At the DFT (r2SCAN) level, Nd2FeScO6 (space group P4/mmm) (on the lattice of La2FeScO6) shows a density of states within about 0.2 eV of the Fermi energy of 0.495 states/eV per atom and a degree of spin polarisation around EF of 47.94 %.

According to DFT (PBEsol), BaAlS2F (space group P4/mmm) (remark: doubtful) has a density of states within about 0.2 eV of the Fermi energy of 0.014 states/eV per atom.

According to optB86b-vdW, Al₃Cd₅ (space group Amm2, orthorhombic) (-1.5% (001) biaxial strain) (remark: doubtful: the cells may differ in a second way, such as a distortion that only some of them made, so their differences needn't come from the stated change) has a density of states within about 0.2 eV of the Fermi energy of 0.355 states/eV per atom.

At the PBE+rVV10L level, Cu (space group Fm-3m, cubic) shows a density of states within about 0.2 eV of the Fermi energy of 0.302 states/eV per atom, an average vF of 10.90 10⁵ m/s, an isotropic shear modulus μ (Hill approximation) of 53.42 GPa, a modulus of elasticity (Hill average) of 143.0 GPa, a c11 of 183.7 GPa and a c12 of 129.2 GPa. Experimentally, Cu (Fm-3m) has a shear modulus of 45 GPa (fcc), a Young's modulus of 124 GPa (bulk), a C11 of 168 GPa (fcc, single crystal, 298 K) and a C12 of 123.9 GPa (single crystal, 298 K).

According to DFT (r2SCAN), a free-standing 2D crystal of TaTeSe has a density of states within about 0.2 eV of the Fermi energy of 0.837 states/eV per atom.

According to rSCAN, BaRu2SnO6 (space group P4/mmm) (at 8 GPa) (remark: doubtful: the k-mesh, or the interpolation on it, may be too coarse) has a density of states within about 0.2 eV of the Fermi energy of 0.694 states/eV per atom.

At the PBE+D3 level, NaCl-type CeP (remark: doubtful) shows a density of states within about 0.2 eV of the Fermi energy of 2.358 states/eV per atom and a degree of spin polarisation around EF of 59.45 %.

At the r²SCAN+rVV10 level, CuGaO2 (space group P4mm) shows a density of states within about 0.2 eV of the Fermi energy of 0.343 states/eV per atom and an average vF of 5.280 10⁵ m/s.

According to vdW-DF-cx, W₂NbS₆ (space group P-3m1, trigonal) (at 3 GPa) has a density of states within about 0.2 eV of the Fermi energy of 0.446 states/eV per atom.

According to PBE+D3(BJ), Sn₂NF₄I (space group Pmmm, orthorhombic) has a density of states within about 0.2 eV of the Fermi energy of 0.766 states/eV per atom.

At the DFT (LDA) level, CoFeB (space group Ima2, orthorhombic) (+0.75% (001) biaxial strain) shows a density of states within about 0.2 eV of the Fermi energy of 0.841 states/eV per atom, a degree of spin polarisation around EF of -30.63 % and a maximum site-projected spin moment of 1.797 μB.

At the DFT (PBEsol) level, Nb₂CPb (space group P6₃/mmc, hexagonal) shows a density of states within about 0.2 eV of the Fermi energy of 0.427 states/eV per atom, an isotropic shear modulus μ (Hill approximation) of 80.03 GPa, a modulus of elasticity (Hill average) of 206.1 GPa, a c11 of 270.8 GPa, a c12 of 100.1 GPa and a c13 of 118.5 GPa.

At the DFT (r2SCAN) level, NbSiC2 (space group P63mc) (at 5 GPa) shows a density of states within about 0.2 eV of the Fermi energy of 0.378 states/eV per atom.

According to r²SCAN+rVV10, Ge₂Ti₂Te₅ (space group P-3m1, trigonal) has a density of states within about 0.2 eV of the Fermi energy of 0.697 states/eV per atom.

At the LDA+SOC level, PbCd (space group P-6m2, hexagonal) shows a density of states within about 0.2 eV of the Fermi energy of 0.444 states/eV per atom.

According to DFT (PBEsol), rammelsbergite (NiAs₂) (space group Pnnm, orthorhombic) ((001) in-plane biaxial strain of +2.4%, no out-of-plane cell relaxation) has a density of states within about 0.2 eV of the Fermi energy of 0.426 states/eV per atom, an E_strain of 16.00 meV atom⁻¹ and an average of the two in-plane principal stresses (tension taken as positive) of 6.483 GPa.